monoclinic CoPtGeSi (P21) by PET-OMat-S (machine-learned potential) → shear modulus (VRH average) 48.51 GPa, E_Hill 132.3 GPa
rhombohedral Ti3VWC5 (R3m) by PET-OMat-S (machine-learned potential) → shear modulus (VRH average) 179.0 GPa, E_Hill 439.6 GPa, C11 505.1 GPa, C12 148.2 GPa, C13 161.0 GPa, C33 473.8 GPa